Mg2CuAl3 [P63/mmc] / r²SCAN / theoretical energy band gap 0.00 eV